Calculated properties

A C atom (in C8H10O2Ru; bonded to 3 H and C; one of 2 alike) of the adsorbed product of the step Ru(dmbd)(CO)3 → Ru(dmbd)(CO)2* + CO* (dmbd = 2,3-dimethylbutadiene) on bare Co(0001) (coverage 1.19 per nm²) was studied in r2SCAN ΔSCF on r2SCAN+rVV10 geometries (remark: not checked against measurements; the product may have lower forms), where its core-level C 1s binding-energy shift (relative to C bonded to 3 H and C in gaseous Ru(dmbd)(CO)3, after adding the adsorbate-free surface's work function) equals -1.45 eV, its initial-state part of the C 1s shift (relative to C bonded to 3 H and C in gaseous Ru(dmbd)(CO)3, after adding the adsorbate-free surface's work function) equals 0.35 eV and its final-state (screening) part of the C 1s shift (relative to C bonded to 3 H and C in gaseous Ru(dmbd)(CO)3, after adding the adsorbate-free surface's work function) equals -1.80 eV.

A Cl atom (in Cl3Hf; bonded to Hf, and to Sn of the surface; one of 2 alike) of the adsorbed product of the step HfCl4 → HfCl3* + Cl* on clean (110) face of SnO2 in the rutile structure (at a coverage of 0.78/nm²) was studied in r2SCAN ΔSCF on r2SCAN+rVV10 geometries (remark: its lab check passed, but had no case like this; the product may have lower forms), where its core-level Cl 2p3/2 binding energy (from the vacuum level of the adsorbate-free surface, calibrated to one measured line) equals 205.47 eV.